Computed values

According to rVV10, CaRh2Si2 (100) (I4/mmm) (6.1 Å thin film) (remark: doubtful) has an average DOS within approximately ±0.2 eV of the Fermi level of 0.545 states/eV per atom. At the AM05 level, a neutral Cu interstitial in In3Ga2P4As (Cm) (30-atom cell, from the pure elements) (remark: doubtful: it includes the strain energy of another functional's geometry) shows an energy of formation of 1.4 eV. According to SOGGA11, substitutional La on the Ca site (site 2 of 2) in Ca3As2P (P-62m) (substituted fraction x = 1/18) (remark: doubtful: it includes the strain energy of another functional's geometry) has a substitution energy E_sub of -0.9 eV. According to PBEsol, Fe12Pd3Pt (Im-3m) has an average DOS within approximately ±0.4 eV of the Fermi level of 1.171 states/eV per atom, an electron spin polarization in an energy window around EF of -43.04 %, a maximum local spin moment of 2.636 μ_B, a magneto-crystalline anisotropy energy per atom (positive values indicate an easy axis) of 0.000 meV/atom, a magnetocrystalline anisotropy constant K (K > 0 for an easy axis) of 0.000 MJ/m³ and an orbital moment m_orb of the most strongly magnetic element of 0.067 μ_B. At the r2SCAN level, RhCo3 (311) (Pm-3m) (5.4 Å thin film) shows a work function of 4.5 eV. At the rVV10 level, CaCo2BP (I4mm) shows an average DOS within approximately ±0.2 eV of the Fermi level of 0.380 states/eV per atom. At the PBEsol level, VH4O2ICl (Cm) (remark: not the ground state) shows an average distance between Cl and its 2 nearest neighbours of 2.460 Å and an average distance between I and its 2 nearest neighbours of 2.378 Å. According to r2SCAN, In substituting for Au (site 6 of 7) in Au13Cu2 (P-1) (1 in 26) has a cell parameter a of 5.036 Å, a cell parameter along the b axis of 7.029 Å, a c-axis length of 7.610 Å, a doped-site bond distance d_avg, averaged over the 12 nearest neighbours of 2.896 Å and a relative change in mean atomic volume of 0.502 %. According to PBEsol, Ti4WGe3 (101) (I4/mcm) (4.5 Å thin film) has an E_surf of 2.1 J/m^2. At the MACE-MPA-0 (machine-learned potential) level, the (110) surface of AcOH (F-43m) (6.2 Å film) shows an E_surf of 0.6 J/m^2. At the PBEsol level, substitutional As on the Sb site (11-fold site) in Li2Sb (P-62c) (substituted fraction x = 1/12) shows a substitution energy E_sub of -0.2 eV. At the EAM (force field) level, Co2CuAg3Al4 (Amm2) (remark: doubtful: the cell and its end members may not have kept one structure) shows a CoCu2Al2–CoAg2Al2 mixing energy (I4/mmm endmembers as reference) of 7.518 meV/atom. According to HSE06, Ta6Nb5 (100) (C2/m) (11.7 Å thin film) has an average DOS within approximately ±0.2 eV of the Fermi level of 0.973 states/eV per atom. According to HISS, In2GaSb3 (110) (C2/m) (8.6 Å thin film) has a work function of 4.6 eV. At the PBEsol level, a neutral vanadium-on-Ta antisite in TaVAl (Imma) (36-atom supercell, referenced to the pure elements) shows an energy of formation of 0.8 eV. At the vdW-DF-cx level, the (010) surface of MgY2F8 (C2/m) (10.5 Å film) shows a calculated band gap Eg of 6.4 eV.